First-principles data

Formula & Symmetry & Case & Theory & Minimum Si–O distance at maximum stress among atoms that are neighbors in the unstrained crystal [Å] & Maximum Si–O bond length at peak stress (bonds as defined in the unstrained crystal) [Å] & Minimum Si–N distance at maximum stress among atoms that are neighbors in the unstrained crystal [Å] & Maximum Si–N bond length at peak stress (bonds as defined in the unstrained crystal) [Å] \\
\hline
Si2N2O & Cmc2_1, orthorhombic & sinoite structure, axes c < b < a, in shear on (100) along [001], other stresses relaxed & r2SCAN & 1.65 & 1.70 & 1.7 & 1.76 \\